* monoclinic Bi2 I1 S4 Y1 [#12]: DFT-LDA (remark: doubtful) hole mass (harmonic mean over directions) 0.421 m_e
* In6WO12 [R-3], +1.8% shear strain between [1-100] and [0001]: mBJ (remark: doubtful) hole mass (harmonic mean over directions) 2.474 m_e
* tetragonal Li2 Si1 Te4 Zn1 [#121]: TASK hole mass (harmonic mean over directions) 0.878 m_e
* AgBC4N4 [P-43m]: HSE06 hybrid DFT (remark: doubtful) hole mass (harmonic mean over directions) 5.068 m_e
* orthorhombic C14H8N2Se3 [#29], at 8 GPa: MS0 hole mass (harmonic mean over directions) 1.049 m_e
* trigonal Li1 Na1 Te2 Zn1 [#156], +1.5% biaxial strain in the (0001) plane: r2SCAN meta-GGA hole mass (harmonic mean over directions) 0.453 m_e, energy relative to the unstrained cell 2.491 meV/atom, mean in-plane stress, positive in tension 1.018 GPa
* monoclinic N6 Zn1 [#5]: GGA-PBEsol hole mass (harmonic mean over directions) 1.768 m_e
* orthorhombic Mg3 S1 Se2 Te1 Zn1 [#38]: GGA-PBEsol hole mass (harmonic mean over directions) 0.429 m_e, shear modulus (Hill average) 16.83 GPa, Young's modulus (Hill average) 45.24 GPa, Poisson's ratio (Hill average) 0.344, longitudinal speed of sound in a polycrystal 4.395 km/s
* monoclinic Ba2 Br1 C1 I1 N1 P1 [#6]: GGA-PBEsol (remark: doubtful) hole mass (harmonic mean over directions) 1.806 m_e
* tetragonal Bi1 Ga1 Pt2 Zr2 [#122]: r2SCAN+D3(BJ)-ATM hole mass (harmonic mean over directions) 0.456 m_e
* Rb2TaNbO6 [Imm2], +3.38% shear strain between [010] and [100]: GGA-PBEsol (remark: doubtful) hole mass (harmonic mean over directions) 1.589 m_e
* triclinic ordered ZnAs0.75P1.25 [#1]: GGA-PBEsol hole mass (harmonic mean over directions) 0.477 m_e
* hexagonal N2 W1 Zn1 [#194]: GGA-PBEsol (remark: doubtful: the gap is so narrow that the bands may be inverted) hole mass (harmonic mean over directions) 0.653 m_e
* monoclinic C8H4N2S2 [#14], at 4 GPa: r2SCAN+rVV10 hole mass (harmonic mean over directions) 1.701 m_e
* trigonal Mo1 O6 Sr1 Te1 [#149]: GGA-PBEsol hole mass (harmonic mean over directions) 1.467 m_e
* Pb5GeO8 [P-1], +2% biaxial strain in the (001) plane, other dimensions held: vdW-DF-cx (remark: doubtful) hole mass (harmonic mean over directions) 1.628 m_e
* triclinic C8H8ClNO6 [#2], at 2 GPa: rVV10 (remark: doubtful) hole mass (harmonic mean over directions) 3.493 m_e
* monoclinic Al3 C1 N1 P2 Si1 [#6]: GGA-PBEsol hole mass (harmonic mean over directions) 0.402 m_e
* monoclinic As1 In1 S2 [#12]: GGA-PBEsol hole mass (harmonic mean over directions) 0.551 m_e
* monoclinic Ge1 S1 Sn1 Te1 [#6], -1.5% uniaxial strain along [010]: vdW-DF-C09 hole mass (harmonic mean over directions) 0.292 m_e
* tetragonal aluminum selenide (Al2Se3) [#109]: mBEEF hole mass (harmonic mean over directions) 0.742 m_e
* triclinic C14H10As4 [#2]: TASK hole mass (harmonic mean over directions) 0.743 m_e
* Ba2GaO3Br [P4/nmm], at 6 GPa: HSE06 hybrid DFT (remark: doubtful) hole mass (harmonic mean over directions) 2.282 m_e
* trigonal La1 Mn1 O6 Sb1 [#149], at 9 GPa: HSE06 hybrid DFT (remark: doubtful) hole mass (harmonic mean over directions) 2.550 m_e